Compound	Space group	System	Theory	Result
Gd8Si4O19	P21	neutral vacancy on the Si sublattice (VSi)	DFT-r2SCAN	net magnetic moment of the vacancy supercell relative to the pristine supercell 0.00 μ_B
HfTh2C2Se2	I41/acd	-	DFT-r2SCAN	V/N 21 Å^3/atom
VPdCuO6	P-421m	neutral vacancy on the O sublattice (v(O))	DFT-r2SCAN	net magnetic moment of the vacancy supercell relative to the pristine supercell 1.24 μ_B
TlSe-type InTe	-	-	the RPA on formation and cohesion (on r2SCAN's orbitals)	atomisation energy per atom within the random phase approximation (RPA) 2.73 eV/atom
Bi2ZnTiMoO9	Cm	-	r2SCAN+rVV10	heat of formation -2.0 eV/atom
Al10Zn4MgO20	R3m	-	DFT-r2SCAN	rigidity modulus 104 GPa; Young's modulus E 268 GPa
TiB3O6	C2/m	-	DFT-HSE06	calculated lowest direct bandgap 3.06 eV
AuPd	I41/amd	(213) slab	DFT-r2SCAN	γ_surf 1.5 J m-2